Simulation summary

crystal  space group  functional  remark  result
Ni3Pt5Si8Ge8  I4/mmm  MACE-MPA-0 (machine-learned potential)  -  shear modulus (VRH average) 30.22 GPa; polycrystalline Young's modulus (Hill) 84.36 GPa; highest Gamma-point phonon wavenumber of the calculated cell 377.2 1/cm; mixing energy relative to NiSiGe and PtSiGe in the P4/mmm structure 2.082 meV per atom; Poisson's ratio (Voigt–Reuss–Hill average) 0.396; longitudinal sound velocity v<sub>l</sub> (polycrystalline) 4.635 km/s
CdHg<sub>6</sub>SeS<sub>6</sub>  Imm2  PET-OMat-S+D3(BJ) (machine-learned potential)  -  shear modulus (VRH average) 15.79 GPa; polycrystalline Young's modulus (Hill) 43.22 GPa; highest Gamma-point phonon wavenumber of the calculated cell 280.3 1/cm; Poisson's ratio (Voigt–Reuss–Hill average) 0.369; longitudinal sound velocity v<sub>l</sub> (polycrystalline) 3.258 km/s; speed of sound (shear waves, polycrystal) 1.485 km/s
SrZnO<sub>2</sub>  R-3m  MACE-MPA-0+D3(BJ) (machine-learned potential)  -  shear modulus (VRH average) 10.02 GPa; polycrystalline Young's modulus (Hill) 28.57 GPa; elastic modulus C<sub>11</sub> 82.04 GPa; elastic modulus C<sub>12</sub> 38.21 GPa; elastic modulus C<sub>13</sub> 47.55 GPa; elastic modulus C<sub>33</sub> 180.7 GPa
TaV<sub>2</sub>Ir<sub>3</sub>Rh<sub>3</sub>Co<sub>3</sub>  P-1  SevenNet-l3i5 (machine-learned potential)  -  shear modulus (VRH average) 100.6 GPa; polycrystalline Young's modulus (Hill) 266.0 GPa; highest Gamma-point phonon wavenumber of the calculated cell 247.4 1/cm; mixing energy relative to VIrRhCo and TaIrRhCo in the Pmmm structure 5.271 meV per atom; Poisson's ratio (Voigt–Reuss–Hill average) 0.322; longitudinal sound velocity v<sub>l</sub> (polycrystalline) 5.279 km/s
PdSnTeSe<sub>3</sub>  P2<sub>1</sub>  PET-MAD-S 1.6 (machine-learned potential)  -  shear modulus (VRH average) 10.78 GPa; polycrystalline Young's modulus (Hill) 27.33 GPa; highest Gamma-point phonon wavenumber of the calculated cell 219.7 1/cm; Poisson's ratio (Voigt–Reuss–Hill average) 0.268; longitudinal sound velocity v<sub>l</sub> (polycrystalline) 2.388 km/s; speed of sound (shear waves, polycrystal) 1.345 km/s
CaYPt<sub>4</sub>Sn<sub>2</sub>  P-6m2  PET-MAD-S 1.6 (machine-learned potential)  -  shear modulus (VRH average) 46.11 GPa; polycrystalline Young's modulus (Hill) 120.5 GPa; elastic modulus C<sub>11</sub> 195.1 GPa; elastic modulus C<sub>12</sub> 102.5 GPa; elastic modulus C<sub>13</sub> 66.03 GPa; elastic modulus C<sub>33</sub> 120.0 GPa
MnFeNi2  Pmmm  MEAM (force field)  not the ground state  shear modulus (VRH average) 69.28 GPa; polycrystalline Young's modulus (Hill) 183.4 GPa; Poisson's ratio (Voigt–Reuss–Hill average) 0.324; longitudinal sound velocity v<sub>l</sub> (polycrystalline) 5.706 km/s; speed of sound (shear waves, polycrystal) 2.913 km/s; Debye temperature (elastic) 429.2 K
Na<sub>2</sub>TlAs  P2<sub>1</sub>/m  PBEsol  -  shear modulus (VRH average) 11.89 GPa; polycrystalline Young's modulus (Hill) 30.05 GPa; Poisson's ratio (Voigt–Reuss–Hill average) 0.264; longitudinal sound velocity v<sub>l</sub> (polycrystalline) 2.646 km/s; speed of sound (shear waves, polycrystal) 1.498 km/s; Debye temperature (elastic) 168.5 K
ordered In<sub>0.8</sub>Ga<sub>0.2</sub>As  I-4  PET-MAD-S 1.6 (machine-learned potential)  -  shear modulus (VRH average) 27.96 GPa; polycrystalline Young's modulus (Hill) 71.99 GPa; elastic modulus C<sub>11</sub> 86.87 GPa; elastic modulus C<sub>12</sub> 37.18 GPa; elastic modulus C<sub>13</sub> 44.75 GPa; elastic modulus C<sub>33</sub> 80.53 GPa
ordered CdSn<sub>0.5</sub>Ge<sub>0.5</sub>PAs  C2  PBEsol  -  shear modulus (VRH average) 29.35 GPa; polycrystalline Young's modulus (Hill) 76.17 GPa; highest Gamma-point phonon wavenumber of the calculated cell 339.3 1/cm; mixing energy relative to CdSnPAs and CdGePAs in the I212121 structure 3.183 meV per atom; Poisson's ratio (Voigt–Reuss–Hill average) 0.298; longitudinal sound velocity v<sub>l</sub> (polycrystalline) 4.415 km/s
PdZrSb<sub>2</sub>  P4/nmm  PET-OMAD-S (machine-learned potential)  -  shear modulus (VRH average) 37.32 GPa; polycrystalline Young's modulus (Hill) 100.2 GPa; elastic modulus C<sub>11</sub> 144.7 GPa; elastic modulus C<sub>12</sub> 97.11 GPa; elastic modulus C<sub>13</sub> 85.03 GPa; elastic modulus C<sub>33</sub> 132.3 GPa
Sb4Te3SeBr4  P3m1  MACE-MPA-0+D3(BJ) (machine-learned potential)  -  shear modulus (VRH average) 9.97 GPa; polycrystalline Young's modulus (Hill) 25.80 GPa; elastic modulus C<sub>11</sub> 46.05 GPa; elastic modulus C<sub>12</sub> 19.50 GPa; elastic modulus C<sub>13</sub> 12.25 GPa; elastic modulus C<sub>33</sub> 22.93 GPa